First-principles data

Ba5Nb4O15 (P-3m1), Ag substituting for Nb (6-fold site), 1 in 4
functional: DFT-PBEsol
substitution energy: 11.83 eV

KSb (#14), Rb at the K position (next to 2 K and 7 Sb), 1 in 16
functional: DFT-PBEsol
substitution energy: 0.03 eV

SrRh2Sn2 (#67), Bi at the Sn position (5-fold site), 1 in 12
functional: DFT (r2SCAN)
substitution energy: 0.61 eV

Al3B2P4As (Cm), In substituting for Al (next to 1 As and 3 P), 1 in 21
functional: DFT (LDA)
remark: doubtful: it includes the strain energy of another functional's geometry
substitution energy: 1.01 eV